Computed values

Q: What does r2SCAN+rVV10 give for o-HfO$_2$ (Pca2₁, polar) with 1.56% of O sites vacant and uncompensated ((111) film at 0% biaxial strain, Hf32O63 cell, uniform polarization reversal with the polar and spacer layers swapping roles) (remark: not checked against measurements; another path to the same state is lower)?
A: The polarisation switching barrier is 99.1 meV per formula unit.

Task: estimate the harmonic transition-state theory on rev-vdW-DF2 result for the reaction Mo(N(CH3)2)4* → Mo(N(CH3)2)3* + N(CH3)2* on Mo(110) precovered with 24.0 B per nm² (periodic surface cell of 1.75 square nanometres) (remark: this method missed its lab check on clean surfaces' barriers; the saddle has no imaginary mode on a rigid slab; the surface itself rearranges; the search may have missed a lower arrangement of the layer; may be too fast, as any rise to the separated fragments isn't counted).
Answer: lg(k$_{fwd}$/s⁻¹) at 200 °C 12.6, lg(k$_{fwd}$/s⁻¹) at 300 °C 12.8, lg(k$_{fwd}$/s⁻¹) at 400 °C 13.0 and log₁₀ of the surface reaction probability per collision from the gas phase at 300 °C 0.0

Task: estimate the ωB97X-D3(BJ) result for the reactant complex of the gas-phase ligand exchange IrCp(CO)2 + AlCl3 → IrCl(CO)2 + AlCpCl2 (calculated as a singlet).
Answer: Al–C distance (bond formed in the reaction) 3.13 Å and Mayer bond order of the Al–C bond formed in the reaction 0.09

Q: What does r2SCAN-D4//ωB97X-D3(BJ) give for gaseous GeCl3(NSi2H6) (name: trichloro(disilylamino)germane) (remark: not checked against measurements)?
A: The VIE is 9.66 eV, the adiabatic ionization energy is 9.18 eV, the vertical EA is 0.39 eV, the EA (adiabatic) is 1.85 eV and the E(neutral) − E(anion) at the anion's equilibrium geometry is 3.55 eV.

Q: What does HSE06 on r2SCAN geometries give for an O atom (bonded to 2 In and 2 Ga; to 1 In and 2 Ga without the defect; 2.70 Å from the defect) at an O vacancy holding one H (charge -1; as H on metal; the missing O was bonded to 2 Ga and 1 Zn; nearest metals Zn at 1.5 Å, Ga at 1.7 Å, Ga at 2.1 Å, In at 3.3 Å and In at 3.8 Å) in InGaZnO$_4$ (amorphous, low density, 5.24 g/cm³) (remark: such values missed their lab check; a learned potential made the glass; metals trap two of the electrons, and in HSE06 such forms are almost never as stable as charge +1)?
A: The ¹⁷O quadrupolar coupling constant C_Q is -3.02 MHz.

Task: estimate the ωB97M-V//ωB97X-D3(BJ) result for gaseous W(C6H6)(CO)2 (name: (benzene)dicarbonyltungsten) (remark: not checked against measurements).
Answer: VIE 6.82 eV, adiabatic ionization energy 6.61 eV, vertical EA 1.05 eV and EA (adiabatic) 1.35 eV

Task: estimate the DFT (r2SCAN) result for an In atom (bonded to 4 O and 1 H; to 4 O without the defect; 1.87 Å from the defect) at an O vacancy holding two H (charge +2; as one H on metal and a hydroxyl; the missing O was bonded to 2 In and 1 Ga; nearest metals Ga at 1.7 Å, In at 2.1 Å, Zn at 3.2 Å, In at 3.3 Å and Zn at 3.4 Å) in amorphous In-Ga-Zn oxide (In:Ga:Zn = 5:1:6) (remark: not checked against measurements; a learned potential made the glass; without the cell's charged background, about 0.2 eV higher per unit of positive charge; with the core hole its sign may differ).
Answer: In 1s binding energy shift in the initial-state approximation, relative to the In mean in the pristine film 0.56 eV and defect-induced initial-state shift in the In 1s binding energy of the same atom 0.58 eV

Q: What does r2SCAN+rVV10//rev-vdW-DF2 give for HCl adsorbed on Si-terminated tetragonal MoSi2(112) precovered with 3.2 Cl per nm² (1.24 nm² cell) (remark: the same calculation in rev-vdW-DF2 missed its lab check on clean surfaces)?
A: The adsorption energy ΔE$_{ads}$ (exothermic negative) is -0.36 eV and the ΔE$_{ads}$ relative to the clean surface (positive = weaker adsorption) is -0.07 eV.

Task: estimate the DFT-PBEsol result for ZnO in the wurtzite structure ((0001)-oriented film, +3% biaxial strain) (remark: not checked against measurements).
Answer: a-axis length 3.326 Å and unit-cell dimension along the c axis 5.047 Å

Task: estimate the ωB97M-V//r2SCAN+rVV10 result for the reaction In* + 3 F* + 3 CH4(g) → In vacancy + In(CH3)3(g) + 3 HF(g) at a top In atom (originally bonded to 6 F) on (01$\bar{1}$2)-oriented InF$_3$ surface (in-plane supercell area: 1.17 nm2) (remark: r2SCAN+rVV10 missed its lab check on which materials etch).
Answer: overall reaction energy per removed atom 7.34 eV

Task: estimate the PBEsol ΔSCF on HSE06 geometries result for a Si atom (bonded to 4 O at 1.60 to 1.65 Å; 4.8 Å into the amorphous SiO2 from the interface) in a stack of Ge(001) with an overlayer of SiO$_2$ (remark: atoms' shifts narrowly missed their lab check; one small model of the interface; the frozen core made Si's shifts 12% too large in test molecules).
Answer: Si 2p binding energy shift relative to the average inside the amorphous SiO$_2$ -0.12 eV, ΔE$_B$(Si 2p, initial state) relative to the amorphous SiO$_2$ interior mean -0.08 eV and Si 2p final-state shift vs. the mean BE inside the a-SiO$_2$ layer -0.04 eV

Task: estimate the PBE0-D3(BJ)//ωB97X-D3(BJ) result for gaseous Te(OH) (name: hydroxotellurium) (remark: not checked against measurements).
Answer: VIE 8.66 eV, adiabatic ionization energy 8.58 eV, vertical EA 1.61 eV, EA (adiabatic) 1.75 eV and E(neutral) − E(anion) at the anion's equilibrium geometry 1.81 eV